[r²SCAN] Li₂CoV₃O₁₀ [Pm]: net spin moment = 0.25 μB/atom
[r2SCAN+rVV10] ZrSeTe [P3m1]: DOS within ~0.2 eV of EF = 0.188 states/eV per atom, Fermi-surface average of vF = 4.030 10⁵ m/s
[revPBE] GaInN₂ [Cm] (remark: doubtful: it includes the strain energy of another functional's geometry): E_form = 0.07 eV per atom
[GGA-PBE] In₂AlPSb₂ [P3m1] (remark: without LO-TO splitting): highest-frequency Γ mode without LO–TO splitting = 310 cm-1
[optB88-vdW] GeSi3C6 [Cm], +1.2% biaxial strain in the (010) plane: computed band gap Eg = 0.00 eV
[GGA-PBEsol] Mg₃Na₂P₂S [P4/mmm], -0.8% biaxial strain in the (001) plane: DOS within ~0.2 eV of EF = 0.190 states/eV per atom, total energy per atom referenced to zero strain = 1.094 meV/atom, mean in-plane stress σ∥ (positive = tensile) = -1.022 GPa
[EAM (force field)] hunchunite (Au₂Pb) (remark: without LO-TO splitting): highest-frequency Γ mode without LO–TO splitting = 128 cm-1
[SevenNet-0 (machine-learned potential)] SnGe₃Si₂N₈ [Pm], +1.6% uniaxial strain along [010]: total energy per atom referenced to zero strain = 2.923 meV/atom, uniaxial tensile stress (negative in compression) = 4.633 GPa